Simulation summary

1. ordered Si₀.₅Ge₀.₅ (Iba2, #45), neutral germanium-on-silicon antisite defect, calculated in a cell of 32 atoms: DFT-PBEsol average displacement of first-nearest-neighbor atoms away from the defect site 0.051 angstrom, displacement d_max of the most displaced host atom 0.069 angstrom
2. ordered Ge₀.₇₅Si₀.₂₅ (P3m1, #156), neutral missing germanium atom (site 5 of 9), calculated in a cell of 36 atoms: DFT-PBE average displacement of first-nearest-neighbor atoms away from the defect site -0.620 angstrom, displacement d_max of the most displaced host atom 2.322 angstrom
3. ordered HfS₁.₅Se₀.₅ (P3m1, #156), neutral missing selenium atom, calculated in a cell of 24 atoms: PBE+D3(BJ) average displacement of first-nearest-neighbor atoms away from the defect site 0.039 angstrom, displacement d_max of the most displaced host atom 0.039 angstrom
4. intermetallic CuAl₇ (P2/m, #10), neutral missing aluminum atom (site 1 of 5), calculated in a cell of 32 atoms: DFT-PBEsol average displacement of first-nearest-neighbor atoms away from the defect site -0.048 angstrom, displacement d_max of the most displaced host atom 0.434 angstrom
5. ordered In₀.₅GaAl₀.₅O₃ (Cm, #8), neutral missing gallium atom (4-fold site), calculated in a cell of 30 atoms: DFT-PBEsol average displacement of first-nearest-neighbor atoms away from the defect site 0.022 angstrom, displacement d_max of the most displaced host atom 0.324 angstrom
6. ordered Ga₀.₇₅Al₀.₂₅Sb₀.₅As₀.₅ (Pmm2, #25), neutral missing gallium atom (site 2 of 4), calculated in a cell of 32 atoms: DFT-r2SCAN average displacement of first-nearest-neighbor atoms away from the defect site -0.315 angstrom, displacement d_max of the most displaced host atom 0.426 angstrom
7. hafnium niobium sulfide (HfNbS₄) (P-3m1, #164), neutral hafnium-on-niobium antisite defect, calculated in a cell of 24 atoms: r2SCAN+D3(BJ) average displacement of first-nearest-neighbor atoms away from the defect site 0.027 angstrom, displacement d_max of the most displaced host atom 0.028 angstrom
8. WSiC2 (R3m), neutral C-on-W antisite, 28-atom cell: DFT-r2SCAN average displacement of first-nearest-neighbor atoms away from the defect site -0.232 angstrom, displacement d_max of the most displaced host atom 0.344 angstrom
9. sodium bismuth selenide (Na₃BiSe₄) (I-43m, #217), neutral selenium-on-bismuth antisite defect, calculated in a cell of 32 atoms: DFT-r2SCAN average displacement of first-nearest-neighbor atoms away from the defect site -0.156 angstrom, displacement d_max of the most displaced host atom 0.156 angstrom
10. tin platinum selenide (Sn₃PtSe₈) (P2/m, #10), neutral missing selenium atom (site 3 of 4), calculated in a cell of 24 atoms: r2SCAN+D3(BJ) average displacement of first-nearest-neighbor atoms away from the defect site 0.035 angstrom, displacement d_max of the most displaced host atom 0.562 angstrom
11. hafnium molybdenum nitride (HfMoN₂) (P-6m2, #187), neutral missing molybdenum atom, calculated in a cell of 36 atoms: DFT-PBE average displacement of first-nearest-neighbor atoms away from the defect site 0.126 angstrom, displacement d_max of the most displaced host atom 0.152 angstrom
12. ordered Ga₀.₅Al₀.₅Sb (P3m1, #156), neutral missing aluminum atom (site 3 of 3), calculated in a cell of 36 atoms: DFT-PBEsol average displacement of first-nearest-neighbor atoms away from the defect site -0.331 angstrom, displacement d_max of the most displaced host atom 0.385 angstrom